r2SCAN predicts that neutral vanadium on the I site (next to 1 Cd and 2 V) in a sheet of VCdI4 (supercell size: 36 atoms) (remark: doubtful: the run may have ended in a false, metastable or unconverged electronic or spin state) has a CBM depth below vacuum of 3.87 eV.
PBEsol predicts that the SnSSe (110) surface in F-43m (9.4-Å-thick slab) has a surface formation energy of 0.48 J/m^2.